Computed values

indium yttrium aluminum nitride In2YAlN4 (space group Pm), cadmium dopant on an yttrium site, 1-in-4 replacement; GGA-PBEsol; energy of substitution 5.0 eV
vanadium niobium carbide VNbC2 (space group P-6m2), boron dopant on a carbon site, 1-in-18 replacement; GGA-PBEsol; energy of substitution 0.0 eV
Ge3Si7 (space group Cm), gallium dopant on a germanium site (site 1 of 3), 1-in-9 replacement; GGA-PBEsol; energy of substitution 0.5 eV
S5SeSn3 (space group P3m1), bismuth dopant on a selenium site, 1-in-4 replacement; PET-OMAD-S+D3(BJ) (machine-learned potential); energy of substitution 1.1 eV
BCLi (space group P63/mmc), silver dopant on a lithium site, 1-in-18 replacement; GGA-PBEsol (remark: doubtful: it includes the strain energy of another functional's geometry); energy of substitution 2.8 eV
CGe3Si2 (space group Cm), bismuth dopant on a germanium site (next to 1 C), 1-in-18 replacement; PET-MAD-S 1.6 (machine-learned potential); energy of substitution 1.9 eV
aluminum bismuth telluride Al2Bi2Te3 (space group R-3m), bromine dopant on a tellurium site (3-fold site), 1-in-12 replacement; GGA-PBEsol; energy of substitution -0.6 eV
quartz (O2Si) (space group P3221), germanium dopant on a silicon site, 1-in-9 replacement; PET-OMat-S (machine-learned potential); energy of substitution 3.7 eV
Ce-La-Ru compound CeLaRu4 (space group F-43m), barium dopant on a cerium site, 1-in-4 replacement; LAK (remark: doubtful: it includes the strain energy of another functional's geometry); energy of substitution 2.5 eV
beta-N4Si3, carbon dopant on a nitrogen site (site 1 of 2), 1-in-16 replacement; GGA-PBEsol (remark: doubtful); energy of substitution 3.7 eV
VNbS4 (space group P-6m2), Ti substituting for V, 1 in 4; GGA-PBEsol (remark: doubtful: it includes the strain energy of another functional's geometry); energy of substitution -0.8 eV
T2-Al2C2Mg, lead dopant on an aluminum site, 1-in-12 replacement; r²SCAN (remark: doubtful: it includes the strain energy of another functional's geometry); energy of substitution 6.0 eV
AlAsGaN (space group R3m), indium dopant on an aluminum site, 1-in-7 replacement; PET-MAD-S 1.6 (machine-learned potential); energy of substitution 0.7 eV
CuAu-ordered InGaSb2 (space group P-4m2), Cd substituting for Ga, 1 in 8; SevenNet-0 (machine-learned potential); energy of substitution 0.0 eV
Al5P4As (space group R3m), Se substituting for As, 1 in 4; DFT-LDA; energy of substitution 0.1 eV
4H-ZnS (space group P63mc), Au substituting for Zn (site 1 of 2), 1 in 16; PET-OMat-S (machine-learned potential); energy of substitution 2.4 eV